Calculated properties

HSE06 gives an added P atom (bonded to 3 C at 1.89 Å; 0.6 Å into the 4H-SiC from the interface at the Si face (0001) of 4H-SiC) at a C dangling bond (backed by three C, a C on a Si site of the top layer) with P in place of the C (charge 0; 0.6 Å into the 4H-SiC from the interface at the Si face (0001) of 4H-SiC) in a stack of model 4 of a 4H-SiC slab with SiO2-covered polar surfaces (remark: one small model of the interface) a ground-state P partial charge from intrinsic atomic orbitals of 0.57 e.